First-principles data

Q: What does HSE give for Cs3PtO4 [#139] (remark: doubtful: the cell's symmetry or starting geometry may have kept it from a lower structure)?
A: The density of states within about 0.4 eV of the Fermi level is 0.661 states/eV per atom.

Task: estimate the HSE03 result for a NbRh(001) slab [#10] (thickness t = 18.0 Å) (remark: doubtful: it includes the strain energy of another functional's geometry).
Answer: surface energy 2.29 J/m²

Q: What does r²SCAN give for a substitutional Zn impurity at the Ge site (4-fold site) in Ti2IrGe2 [#12] (1 of 12 replaced)?
A: The substitution energy is 0.38 eV.

Task: estimate the PET-OMat-S (machine-learned potential) result for CsZnInP2 [#12].
Answer: volume 29.2 Å³ per atom